Computed values

## Co3Pd (Pm-3m), (111) surface, 6.2 Å film
r2SCAN results
electron work function: 4.9 eV

## CsCl-type BeCu(110) surface, t_film = 3.8 Å
PBEsol results
electron work function: 5.0 eV

## Co2PdNi4(11-20) surface (R-3m, #166), t_film = 6.3 Å
LDA results
electron work function: 4.5 eV

## TaWMoSe6 (Cm, #8), sheet, 2-layer
HSE06+D3(BJ) results
electron work function: 5.6 eV